Compound & Symmetry & Method & Maximum local moment m_max [Bohr magnetons] & μ_0M_s [T] & Absolute spin polarisation at the Fermi level [%] & Energy advantage of parallel spin alignment over the best alternative arrangement [meV per magnetic atom] \\
\hline
Sr₃TlN (strontium thallium nitride) & P6₃/mmc & r2SCAN+rVV10 & 0.42 & 0.00 & 0.00 & -68 \\